{"compound": "hydroxylated β-Ga2O3(010), with 5.8 terminal OH and 5.8 bridging OH per nm²", "system": "reaction O-H* + AlMe2(OiPr) → O-AlMe(OiPr)* + CH4 (first ligand exchange), 1.37 nm² cell", "method": "r2SCAN+rVV10", "remark": "this method missed its lab check on barriers", "energy barrier measured from the adsorbed state [eV]": 0.66, "apparent barrier referenced to separated reactants [eV]": -1.56, "reverse reaction barrier relative to the adsorbed product state [eV]": 2.22}
{"compound": "the gas-phase ion-pair formation e⁻ + IrF3(OH) → IrF3⁺ + OH⁻ + e⁻", "method": "PBE0-D3(BJ)//ωB97X-D3(BJ)", "remark": "not checked against measurements; includes a large, rough spin-orbit shift; a ground state's spin is unsure", "0 K thermochemical limit for the reaction [eV]": 12.43}
{"compound": "Cu substituting for Al at the metastable form of the coincidence interface of Al-terminated θ-CuAl2(001) with Ta-terminated WC-type TaN(0001)", "system": "antisite areal density 1/1.08 nm⁻², 3:15 coincidence-site supercell, twisted by 15°, with 0.1% and -3.7% strain on TaN", "method": "PBEsol", "remark": "the same calculation in r2SCAN missed its lab check; an idealized interface, with no sites tried inside the TaN; the clean interface may be only metastable; the conductor would break within itself first; the fracture surfaces are metastable", "change in work of separation per antisite atom from the Rice–Wang model, antisite on the TaN fracture surface, negative for embrittlement [eV]": -0.88}
{"compound": "α-cristobalite SiO2(101) surface with 4.9 single silanol groups per nm²", "system": "Hf atom (in H5HfO3Si; bonded to 3 O, and to 2 O of the surface) of the adsorbed product of the step Hf-O-H* + SiH3(NiPr2) → Hf-O-SiH3* + HNiPr2 (earlier: HfCl4 binds at O-H and loses Cl as HCl, then H2O replaces the grafted group's Cl with OH, releasing HCl (three times)), areal coverage of 0.61 per square nanometer", "method": "HSE06 ΔSCF on r2SCAN+rVV10 geometries", "remark": "its lab check passed, but had no case like this; its calibration, in a metal, may not carry over; the product may have lower forms; less sure for a transition metal in a compound", "Hf 4f7/2 core-level binding energy (CLBE, from the surface's pre-adsorption vacuum level, aligned to one measured peak) [eV]": 22.78}
{"compound": "bare cubic TaN(100), distorted", "system": "HfI4 adsorbed, 1.54 nm² periodic slab model", "method": "r2SCAN+rVV10", "remark": "not checked against measurements; a structure isn't fully relaxed; the ideal slab's distortion is peculiar to this cell", "molecular adsorption energy (negative if bound) [eV]": -4.52}
{"compound": "Si(100)-(2×1):H with one H per dimer atom", "system": "reaction MoO2Cl2 → MoO2Cl* + Cl* (opening one of the surface's Si-Si bonds), 1.18 nm² periodic slab model", "method": "rev-vdW-DF2//r2SCAN+rVV10", "remark": "r2SCAN+rVV10 missed its lab check on barriers; a lower path may exist; a spin crossing wasn't calculated; other bonds change too", "transition-state energy referenced to the reactants at infinite separation [eV]": 0.80, "maximum activation energy from any minimum along the reaction path [eV]": 1.38}
{"compound": "the reaction Ru(C6H6)(chd)* → Ru(cyclo[CCHCHCHCHCH])(chd)* + H* on Ru(0001)", "system": "chd: 1,3-cyclohexadiene", "method": "harmonic transition-state theory on RPBE//rev-vdW-DF2", "log10 of the site-normalized backward rate constant in s⁻¹ at unit coverages, 300 °C": -6.7, "log10 of the fraction of gas-phase collisions with the surface that lead to reaction at 300 °C": -10.1}
{"compound": "amorphous InGaZnO4", "system": "Zn atom (bonded to 3 O; to 4 O without the defect; 2.32 Å from the defect) at an O vacancy (charge 0; the missing O was bonded to 1 In, 1 Ga and 2 Zn; nearest metals Zn at 1.5 Å, Ga at 2.0 Å, Zn at 2.3 Å, In at 2.9 Å and Ga at 3.3 Å)", "method": "r2SCAN", "remark": "such values missed their lab check; a learned potential made the glass", "C_Q(⁶⁷Zn) [MHz]": 49.9, "EFG tensor asymmetry": 0.36}
{"compound": "MoP", "space_group": "P-6m2", "system": "free-standing 0.8 nm thick (0001) film, 5 atomic layers, both faces Mo-terminated, with 5.5 O atoms/nm² adsorbed in an ordered layer on the top face", "method": "RPBE on rescaled r2SCAN geometries", "remark": "this method missed its lab check on elements' work functions", "(Φ_top + Φ_bottom)/2 [eV]": 4.33}
{"compound": "amorphous HfO2 surface with an OH density of 6.7 nm⁻²", "system": "reaction Hf(NMe2)4 → HfC8H24N4(H)* (in which the surface's O-H bond parts, with what it took from the surface in brackets; Hf(NMe2)4 = tetrakis(dimethylamido)hafnium) at a full inhibitor layer of benzenethiol (bound by PhSH + OH* → C6H5S* + H2O; 4.2 per nm²), less one molecule per cell,, A = 1.19 nm², P = 10 Pa", "method": "transition-state theory on optB88-vdW//r2SCAN+rVV10", "remark": "not checked against measurements; an unconfirmed saddle; one patch of a glass that a learned potential made; with estimated vibrations", "lg(k/s⁻¹) for the reaction starting from the adsorbed state, 250 °C": 8.0}
{"compound": "CH2CH(a) → C2H2(a) + H(a) on the Al-terminated (110) face of Al3Ti", "method": "RPBE//rev-vdW-DF2", "remark": "not checked against measurements", "reaction energy for separately adsorbed reactants and products [eV]": 0.14}
{"compound": "ZnEt2 adsorbed on bare monoclinic ZrO2(-111)", "system": "adsorbed as the whole molecule, 0.75 per square nanometre", "method": "r2SCAN+rVV10", "min. d(C–Zr), adsorbate C to surface Zr [Å]": 2.82, "min. d(Zn–O), adsorbate Zn to surface O [Å]": 2.09, "largest Zn-C bond length change, adsorbed minus free molecule [Å]": 0.098, "largest C-H bond length change, adsorbed minus free molecule [Å]": 0.011}
{"compound": "clean Mo(110) surface", "system": "reaction [C4H10O3P]* + Ru(tmm)(CO)3 → [C4H10O3P]Ru(tmm)(CO)2* + CO (Ru(tmm)(CO)3 = tricarbonyl(trimethylenemethane)ruthenium) at a full inhibitor layer of butylphosphonic acid (bound by BuPO3H2 → PC4H10O3* + ½ H2; 5.9 per nm²), A = 1.54 nm², P = 10 Pa", "method": "transition-state theory on rev-vdW-DF2//r2SCAN+rVV10", "remark": "not checked against measurements; from a constrained structure, not a true saddle; the final products' energy is unknown; with estimated vibrations", "log10 of the net turnover frequency in s⁻¹ at 150 °C, neglecting competing reactions": -89.5, "log10 of the net turnover frequency in s⁻¹ at 250 °C, neglecting competing reactions": -73.0, "log10 of the net turnover frequency in s⁻¹ at 350 °C, neglecting competing reactions": -61.7}
{"compound": "layer of O adatoms on C54-TiSi2(131) with Si/Ti termination (lattice constants a < b < c)", "system": "periodic surface cell of 1.11 square nanometres", "method": "rev-vdW-DF2", "remark": "not checked against measurements", "mean formation energy per adsorbate at 0.9 per nm², against O2(g) [eV]": -4.33, "mean formation energy per adsorbate at 2.7 per nm², against O2(g) [eV]": -4.28, "mean formation energy per adsorbate at 5.4 per nm², against O2(g) [eV]": -4.08}
{"compound": "isolated neutral Ga–Zr diatomic system", "system": "lowest electronic state found, unrestricted calculation", "method": "scalar-relativistic r2SCAN", "⟨S²⟩(R = 2.2 Å)": 8.75, "⟨S²⟩(R = 2.4 Å)": 8.76}
{"compound": "TiO2 (α-PbO2 prototype, 8 f.u.) with 1 La-for-Ti and 1 V-for-Ti substitutions", "system": "most favorable arrangement found, no external stress", "method": "r2SCAN+rVV10", "remark": "this method missed its lab check; the rutile cell is partly reconstructed; the α-PbO2-type cell is partly reconstructed; these methods wrongly put other TiO2 phases below rutile; the α-PbO2-type cell's phonons weren't tested", "energy relative to rutile [meV per formula unit]": -63.8}
{"compound": "dissociation of adsorbed SiHOH into adsorbed OH and SiH on Si-terminated hexagonal MoSi2(10-11)", "method": "RPBE//rev-vdW-DF2", "activation energy from the adsorbed reactant [eV]": 0.17}
{"compound": "the reaction CH3CCH* → CH2CCH* + H* on Rh(211)", "method": "rev-vdW-DF2", "r(C···H) of the scissile bond in the transition structure [Å]": 1.50, "ν_imag of the transition state (magnitude, slab frozen) [cm-1]": 838, "net adsorbate charge at the transition state from Bader analysis [e]": -0.32, "ΔZPE‡ (forward) [eV]": -0.14}
{"compound": "the gas-phase dissociation SiCl4 → SiCl3 + Cl", "method": "ωB97M-V//ωB97X-D3(BJ)", "remark": "not checked against measurements", "bond dissociation energy (BDE) at 0 K [eV]": 4.74}
{"compound": "AlF3/α-AlF3(01-12) with one AlF3 unit added", "system": "reaction Al(PMe3)* + PMe3(g) → Al(PMe3)2* at the added Al atom (originally bonded to 5 F), in-plane supercell area: 1.92 nm2", "method": "RPBE//r2SCAN+rVV10", "remark": "not checked against measurements; a state may be metastable", "reaction energy ΔE for taking up the ligand [eV]": -0.75}
{"compound": "scission of surface-bound CH2C(CH)OH into surface-bound CH2COH and CH on Ir(111)", "method": "harmonic transition-state theory on r2SCAN+rVV10//rev-vdW-DF2", "remark": "the same calculation in rev-vdW-DF2 missed its lab check on barriers", "base-10 logarithm of the forward reaction rate constant in s⁻¹ at 200 °C": 7.4, "base-10 logarithm of the forward reaction rate constant in s⁻¹ at 300 °C": 8.3, "base-10 logarithm of the forward reaction rate constant in s⁻¹ at 400 °C": 9.0, "log10 of the site-normalized backward rate constant in s⁻¹ at unit coverages, 300 °C": 2.9}
{"compound": "butanal adsorbed on amorphous Si3N4 with 4.3 NH2 and 4.3 NH per nm²", "system": "coverage 0.86 per nm², reacted: its O on 1 Si, 1 of its C on 1 N, inserted into a surface bond, and in the surface 1 Si-N bond opened", "method": "HSE06-D3//r2SCAN+rVV10", "remark": "not checked against measurements; one small patch, and a learned potential made the glass; the surface is metastable, as it has a lower form; other products may be lower", "energy of reactive adsorption from the gas phase, negative for exothermic adsorption [eV]": -1.68}
{"compound": "bare RuAl(110)", "system": "surface Al atom (bonded to 6 Ru and 4 Al, and to Al of the adsorbate; 0.1 Å below the adsorbate-free surface's top heavy atom) beside intact adsorbed AlMeCl2, coverage 1.00 per nm²", "method": "r2SCAN ΔSCF on r2SCAN+rVV10 geometries", "remark": "its lab check passed, but had no case like this; at best metastable, as a reacted form is lower", "Al 2p3/2 chemical shift referenced to the substrate's own Al 2p3/2 line [eV]": 0.12, "initial-state component of the Al 2p3/2 binding energy shift with respect to the substrate line [eV]": 0.29, "core-hole screening contribution to the Al 2p3/2 BE shift relative to the substrate signal [eV]": -0.17}
{"compound": "Pt", "space_group": "Fm-3m, no. 225", "system": "free-standing (110) nanofilm (thickness 0.42 nm), 3 monolayers", "method": "PBEsol", "relaxed interlayer distance between layers 1 and 2 from the top [Å]": 1.288, "relaxed interlayer distance between layers 2 and 3 from the top [Å]": 1.288}